* interstitial Cl in amorphous Ga-Zn oxide (Ga:Zn = 5:1), mean over sites: DD-PBE0 (remark: a learned potential made the glass; not checked against measurements; a lower hop is often missed; one hop doesn't show how mobile it is) lowest single-jump migration energy of Cl (charge -1) 1.28 eV
* reaction MoH2Cp2* + H* → MoH2(Cp)* + CpH* on Mo/Si-terminated tetragonal MoSi2(110): optB88-vdW//rev-vdW-DF2 (remark: this method puts whole depositions too far uphill) ΔE of reaction with adsorbates at infinite separation -0.53 eV
* cluster of 2 zinc atoms on a bare (10-10)-oriented wurtzite ZnO substrate, lowest form found, unreacted with the surface: HSE06+D3(BJ)//r²SCAN+rVV10 (remark: the same calculation in r2SCAN+rVV10 missed its lab check) −E_form per atom of the adsorbed cluster, relative to isolated adatoms (positive = stable) -0.06 eV, detachment energy of one atom to an isolated adatom -0.13 eV, average binding energy per atom of the supported cluster, free-atom reference (positive = bound) 0.86 eV
* Si(100)-2×1 slab with the dangling bond of every dimer atom saturated by one H, reaction Si-H* + Si3H8 → Si-SiH2(SiH3)* + SiH4 (ligand exchange on a hydrogen-ended surface), 1.18 nm² cell: HSE06-D3(BJ)//r²SCAN+rVV10 with a ωB97M-V cluster correction (remark: not checked against measurements) forward barrier from the adsorbed state 2.55 eV, saddle-point energy relative to the reactant asymptote 1.92 eV, E_a,rev (from adsorbed products) 2.67 eV, overall barrier for reaction and desorption, taken as the largest uphill energy difference from any earlier to any later state 2.55 eV
* amorphous In-Ga-Zn-O (In:Ga:Zn = 1:2:1), O atom (neighbours Ga at 1.85 Å (which has 4 O), Ga at 1.87 Å (4 O), Zn at 1.94 Å (3 O); 2.62 Å from the defect) at an O vacancy (charge 0; the missing O was bonded to 2 In, 1 Ga and 1 Zn; nearest metals Zn at 1.7 Å, In at 2.1 Å, In at 2.1 Å, Ga at 2.5 Å and In at 3.3 Å): HSE06 ΔSCF on r²SCAN geometries (remark: not checked against measurements; a learned potential made the glass) XPS chemical shift ΔE_b of the O 1s level relative to its mean in the defect-free film 0.15 eV
* amorphous Ga-Zn oxide (Ga:Zn = 1:1), Ga atom (bonded to 4 O; 3.09 Å from the defect) at an O vacancy (charge +2; the missing O was bonded to 2 Ga and 1 Zn; nearest metals Zn at 2.1 Å, Ga at 2.1 Å, Ga at 2.5 Å, Ga at 3.1 Å and Ga at 3.7 Å): LAK on r²SCAN geometries (remark: such values missed their lab check; a learned potential made the glass; includes a lasting rearrangement of the glass; the sign means little, as η is near 1) ⁷¹Ga quadrupolar coupling constant C_Q 16.4 MHz
* rock-salt MgO, H-Al pair (H(i)–Al(Mg)), charge 0, Cs symmetry, local vibrational mode: the 2nd highest of 4: HSE06 at r²SCAN's lattice harmonic vibrational frequency (78-site supercell, single k-point) 1713 cm-1
* a-InZnO (In:Zn = 2:1), O atom (neighbours Zn at 2.06 Å (which has 4 O), In at 2.12 Å (5 O), In at 2.16 Å (5 O), In at 2.52 Å (6 O); 1.9 Å from the defect) at an O vacancy (charge +2; the missing O was bonded to 3 In; nearest metals In at 1.9 Å, In at 2.2 Å, In at 2.5 Å, In at 3.0 Å and In at 3.2 Å), 1 eV broadening, energy scale calibrated to ZnO's measured peak: r²SCAN with half a core hole (remark: such values missed their lab check; a learned potential made the glass) oxygen K-edge photoabsorption onset (defined by σ reaching 0.25 Mb) 530.88 eV, spectral centroid E_c of the oxygen K-edge absorption in the range 528 to 548 eV 538.30 eV, oxygen K-edge absorption peak energy (1st of 4 peaks) 532.8 eV, E_peak (O K-edge XAS, 2nd of 4 peaks) 536.3 eV, photon energy at the 3rd of 4 O K-edge absorption maxima 541.8 eV, position of the 4th of 4 absorption peaks at the O K edge 545.7 eV
* bare In0.5Ga0.5As(110), etch step *Ga + *AsH2 + HF(g) → *Ga-F + AsH3(g) (HF turning AsH2 into AsH3, with its F going to Ga; once the site has reacted with 2 HF), 1.46 nm² cell: r²SCAN+rVV10 (remark: its k-points omit Γ, so the gap may be too wide; the alloy is an ordered stand-in) E_HOMO (slab, before reaction, vs. vacuum) -5.40 eV, position of the slab's lowest empty level prior to reaction, with the vacuum level set to zero -3.71 eV, slab HOMO energy vs. vacuum after reaction, with any gas-phase product removed -5.76 eV, vacuum-referenced energy of the slab's lowest unoccupied state after reaction and desorption of any volatile product -4.12 eV
* hydroxylated hexagonal La2O3(0001), with 10.0 OH per nm², Zr atom (in C7H11NZr; bonded to N and 5 C, and to 3 O of the surface) of the adsorbed product of the step O-H* + O-Zr(C5H5)(NMe2)2* → (O)2Zr(C5H5)(NMe2)* + HNMe2 (earlier: ZrCp(NMe2)3 binds at O-H and loses NMe2 as HNMe2), coverage 0.83 per nm²: r²SCAN ΔSCF on r²SCAN+rVV10 geometries (remark: not checked against measurements; one of several forms of this termination; the surface is metastable, as it has a lower form; the product may have lower forms; less sure for a transition metal in a compound) initial-state part of the Zr 3d5/2 shift (relative to Zr bonded to 3 N and 5 C in gaseous ZrCp(NMe2)3) -0.65 eV
* trimethylsilylated α-cristobalite SiO2(101) (2.4 OSiMe3/nm², 2.4 OH/nm²), band of the antisymmetric C-H stretch of CH3 bonded to Si (6 modes per cell) at the reacting site before the step O-H* + HfCl4 → O-HfCl3* + HCl, 1.6 nm² cell: r²SCAN+rVV10 (remark: such values missed their lab check in r2SCAN+rVV10; one of several forms of this termination) ν̃_harm of the band's lowest-wavenumber component 3094 cm-1, harmonic wave number of the uppermost mode in the band 3121 cm-1, harmonic frequency ω seen with the IR field perpendicular to the surface plane 3100 cm-1, IR frequency in the harmonic approximation, with the E-field along the surface 3110 cm-1
* wurtzite AlN (P63mc), Ga on Al's site next to a vacancy of Al, net spin 1 μB at charge -2 and 0 μB at charge -3, in a metastable form at charge -2: HISS (remark: from an extrapolated curve; such barriers missed their lab check, and real ones can be far lower) classical hole capture barrier at charge -3 from the configuration coordinate diagram 2.12 eV
* O vacancy near the interface of the (001) face of monoclinic HfO2 on amorphous SiO2, 0.8 Å into the monoclinic HfO2 from interface 2, total charge 0, reaction: among the atoms of the O vacancy + H2, a step that forms Hf-H: RPBE (remark: one path at one site in one model; the start was held apart, and is no minimum; not checked against measurements) E_IS − E(site⁰) − E(H2, gas) 0.34 eV
* a-InZnO (In:Zn = 1:2), Zn atom (neighbours O at 1.88, 1.98 and 2.08 Å; H at 1.60 Å; nearest metal Zn at 2.58 Å; 1.6 Å from the defect) at interstitial H (charge -1; as H on metal; nearest metals Zn at 1.6 Å, Zn at 1.7 Å, Zn at 3.2 Å, Zn at 3.2 Å and Zn at 3.2 Å): HSE06 ΔSCF on r²SCAN geometries (remark: not checked against measurements; a learned potential made the glass; usually not the lowest form at this charge; without the cell's charged background, about 0.2 eV higher per unit of positive charge) XPS chemical shift ΔE_b of the Zn 2p level relative to its mean in the defect-free film 0.14 eV
* Zr (P63/mmc), in shear on (0001) along [2-1-10], other stresses relaxed: DFT (PBEsol) Cauchy shear stress at 1.4% shear strain 0.31 GPa, Cauchy shear stress at 3.5% shear strain 0.77 GPa, Cauchy shear stress at 7% shear strain 1.53 GPa, Cauchy shear stress at 10.5% shear strain 2.10 GPa, Cauchy shear stress at 12.2% shear strain 2.27 GPa, Cauchy shear stress at 14% shear strain 2.36 GPa
* layered hexagonal AlN alloyed with Be and Hf (12.5% and 12.5% of the cation sublattice, respectively), flat layers imposed, stress-free, one quasi-random Al36Be6Hf6N48 cell: r²SCAN+rVV10 (remark: not checked against measurements) energy difference from the wurtzite phase, E − E_wurtzite 167.3 meV per formula unit
* gaseous ScBr2(NH2), name: amidodibromoscandium: binary-encounter-Bethe (BEB) theory on G0W0 levels//ωB97X-D3(BJ) (remark: not checked against measurements) electron-impact total ionization cross section (TICS) at 100 eV 14.3 Å², electron-impact total ionization cross section (TICS) at 200 eV 10.9 Å², electron-impact total ionization cross section (TICS) at 500 eV 6.25 Å², electron-impact total ionization cross section (TICS) at 1000 eV 3.75 Å²
* Ni3Sn4 intermetallic (#12), Ni3Sn4-type structure, axes b < c < a, β = 105°, in shear on (001) along [010], other stresses relaxed: r2SCAN meta-GGA relative change in shear-plane spacing at 1.4% shear strain 0.0 %, relative change in shear-plane spacing at 3.5% shear strain 0.0 %, relative change in shear-plane spacing at 7% shear strain 0.1 %, relative change in shear-plane spacing at 10.5% shear strain 0.1 %, relative change in shear-plane spacing at 14% shear strain 0.3 %, relative change in shear-plane spacing at 16.3% shear strain 0.4 %
* YAG (Y3Al5O12), Pb substitutional on Y (PbY): HSE06 hybrid DFT (remark: this method missed its lab check) highest thermodynamically stable charge state 1 e, lower limit of the stable charge states -1 e
* substrate-free ZrO2 film 6 cation layers thick, cut parallel to the (001) plane of the monoclinic P21/c crystal, 2×1 cell, bare, doped with 2 Gd for Zr and 1 O vacancy per 54 Å² cell, dopants in the second cation layer: r²SCAN+rVV10 (remark: not checked against measurements; includes a lasting rearrangement of the host) average ECN of Gd 6.0, mean Gd–ligand bond length 2.312 Å, mean net atomic charge of Gd from Bader analysis 2.14 e, min. Gd–Gd pair distance 4.82 Å, separation of the closest Gd–V_O pair 2.07 Å, average bond vector change in regions remote from the dopants 0.02 Å
* an O vacancy holding two H in amorphous Ga-Zn oxide (Ga:Zn = 1:5): HSE06 hybrid DFT (remark: a learned potential made the glass; not checked against measurements; the RPA puts such levels lower in energy) site-to-site standard deviation of the +2/0 thermodynamic transition level 0.32 eV, standard deviation over sites of the transition level ε(+2/0), including any exothermic hop at each charge 0.32 eV
* hydroxylated α-Al2O3(0001) surface with 15.3 bridging OH groups per nm², surface O atom (bonded to 2 Al, and to Al of the adsorbate; accepting an H bond from O; level with the adsorbate-free surface's top heavy atom) beside the adsorbed product of the step O-AlMe(OiPr)* + H2O2 → O-Al(OMe)(OiPr)* + H2O (earlier: AlMe2(OiPr) monomer binds at O-H and loses Me as CH4), coverage 0.73 per nm²: r²SCAN+rVV10 (remark: the product may have lower forms) shortest O–Al bond 1.80 Å, length of the longest oxygen–aluminum bond 1.90 Å, O–Al bond length to the adsorbate 1.77 Å, H···A hydrogen-bond length (accepted from O) 2.21 Å
* reaction 3 Cu(P(CH3)3)Cp(g) + 4 Al(C2H5)3(g) → Cu3Al(s) + 3 AlCp(g) + 3 P(CH3)3(g) + 12 C2H4(g) + 6 H2(g): CCSD(T) with measured sublimation enthalpies and rev-vdW-DF2's formation energy of the solid ΔH_r at 298 K 11.31 eV
* N vacancy near the interface of pseudomorphic Al0.5Ga0.5N on GaN(0001), 6.0 Å into the Al0.5Ga0.5N from interface 1, the Ga face, (0001), of GaN against Al0.5Ga0.5N, at a site bonded to 2 Al + 2 Ga: HSE06 hybrid DFT (remark: one site in one model) total spin moment in charge state +1 0.00 μB, minimum gallium–gallium separation across the vacancy in the +1 charge state 3.14 Å